crystal	symmetry	case	method	remark	result
gas-phase ion-pair formation e⁻ + Ir(Me-amd)(CO) → Ir(CO)⁺ + Me-amd⁻ + e⁻	-	Me-amd: N,N'-dimethylacetamidinato	B2GP-PLYP-D3(BJ)//ωB97X-D3(BJ)	not checked against measurements	0 K thermochemical threshold energy 10.75 eV
hexafluoroacetylacetone (enol) adsorbed on bare Cu(111)	-	1.14 intact molecules per nm²	rev-vdW-DF2	the same calculation in r2SCAN+rVV10 missed its lab check	adsorption energy E_ads (negative = exothermic) -0.28 eV
H adatom overlayer on Pt(111)	-	A = 1.29 nm²	rev-vdW-DF2	-	mean formation energy per adsorbate at 14.8 per nm², against H₂(g) -0.36 eV; mean formation energy per adsorbate at 17.1 per nm², against H₂(g) -0.30 eV; mean formation energy per adsorbate at 21.8 per nm², against H₂(g) -0.23 eV; mean formation energy per adsorbate at 23.3 per nm², against H₂(g) -0.18 eV
appearance of F⁺ from gaseous InF₂(OH) under electron impact (co-products: InF(OH) + 2 e⁻)	-	-	PBE0-D3(BJ)//ωB97X-D3(BJ)	not checked against measurements	0 K thermochemical threshold energy 21.71 eV
bare (100) face of TiN	-	tricarbonyl(1,3-cyclohexadiene)ruthenium adsorbed on a full inhibitor layer of butanal (bound by butanal → C4H7O* + ½ H2; 5.6 per nm²), supercell area of 1.78 nm²	transition-state theory on rev-vdW-DF2//r2SCAN+rVV10	not checked against measurements; its electronic state is in doubt; with estimated vibrations	log10 of the molecular desorption rate constant in s⁻¹ at 150 °C 12.8
indium gallium zinc oxide	R3m, rhombohedral	vanadium dopant on a Zn site	HSE06	less sure for a partly filled d or f shell; the host's gap may be too narrow; this method missed its lab check	ε(+2/+3) − Ev 1.55 eV; Ec − ε(+2/+3) 1.49 eV; ε(+1/+2) − Ev 2.05 eV; Ec − ε(+1/+2) 0.98 eV
Ti on In's site with added H near the interface of amorphous HfO2 on amorphous In3GaZn2O8	-	3.1 Å into the amorphous In3GaZn2O8 from interface 1	HSE06	one site in one model; not checked against measurements	energy of reaction for passivation, atoms referenced to H₂ molecules, Fermi energy at midgap of a-In₃GaZn₂O₈ (negative = exothermic) -1.45 eV
aluminum nitride	-	C dopant on a N site, defect charge -1, conc. 1E20 cm-3, w/o free-carrier scattering, directional avg.	r2SCAN + T-matrix and Boltzmann transport	this method missed its lab check on dopants that give free carriers; the defect's scattering is probably a little low; the change in the bonds probably reaches beyond the atoms calculated	phonon thermal conductivity at 300 K with defect-induced force-constant changes but no mass difference 300 W/m·K
Ti adatom at a close-packed Mo(110) step	-	-	RPBE	the same calculation in r2SCAN+rVV10 missed its lab check on metal adatoms	atomic adsorption energy at the ascending step edge, relative to the free atom (negative if bound) -5.340 eV
gaseous AlMe(OMe)2	-	name: dimethoxo(methyl)aluminium	binary-encounter-Bethe (BEB) theory on Hartree-Fock orbitals with an ωB97M-V threshold	not checked against measurements	maximum total electron-impact ionization cross section 14.4 Å²; energy of the electron-impact ionisation cross-section maximum 79 eV
gas-phase dissociative ionization e⁻ + nPrSH → C2H5⁺ + CH2SH + 2 e⁻	-	parent molecule: 1-propanethiol	PBE0-D3(BJ)//ωB97X-D3(BJ)	not checked against measurements	0 K thermochemical threshold energy 11.52 eV
TiSi₂ (Strukturbericht C54), (131) twin boundary, Cl on Ti site	-	most stable site, one solute atom per 0.73 nm², with a the shortest axis and c the longest	r²SCAN	-	distance from the Cl solute to the nearest Ti atom 2.37 Å; distance from the Cl solute to the nearest Si atom 2.67 Å; q_Bader of the Cl solute -0.78 e; Cl solute Voronoi volume 16.0 Å3